## m-HfO2, iridium atom occupying a hafnium lattice site (Ir_{Hf}), net magnetization 1 μB (q = -2), 0 μB (q = -3)
HISS results
remark: one charge is never the lowest (negative U); such values missed their lab check
vertical emission energy if radiative (electron capture at charge -2): 0.43 eV
vertical photoionization energy (electron release from charge -3): 2.63 eV